Simulation summary

(2×1)-reconstructed Si(100) surface with one Si–NH₂ and one Si–H per dimer, all Si–NH₂ on the same side of the row, Cl atom (bonded to Hf; one of 4 alike) of intact adsorbed HfCl4, surface coverage 0.85 nm⁻² by r2SCAN on r2SCAN+rVV10 geometries -> ground-state QTAIM charge of Cl -0.63 e, q_Bader(Cl) with the core hole (hole charge included) 0.09 e, extra electrons in the adsorbate's Bader volumes with the core hole relative to the ground state (overestimate of charge transfer) 0.15, initial-state ΔBE(Cl 2p3/2) range across like atoms (max − min) 0.31 eV
am-Al₂O₃ with a surface OH concentration of 7.2 per nm², Cl atom (bonded to In; Cl-In 2.45 Å) of intact adsorbed InCl3, surface coverage 0.90 nm⁻² by r2SCAN on r2SCAN+rVV10 geometries (remark: one small patch, and a learned potential made the glass; the surface is metastable, as it has a lower form; a bond of the surface opens) -> ground-state QTAIM charge of Cl -0.66 e, q_Bader(Cl) with the core hole (hole charge included) 0.04 e, extra electrons in the adsorbate's Bader volumes with the core hole relative to the ground state (overestimate of charge transfer) 0.18